Calculated properties

Within PBEsol0, triclinic HfTiZr2O8 (P1, no. 1) (remark: doubtful: it includes the strain energy of another functional's geometry) is found to have an energy relative to the composition-weighted average of HfZrO4 and TiZrO4 in their Pc forms of 16.61 meV atom⁻¹.